DFT results

Crystal; Space group; Case; Functional; Work function [eV]
(101) Pt₄NiAu surface; P4/mmm, #123; 10.7-Å-thick slab; WC; 5.05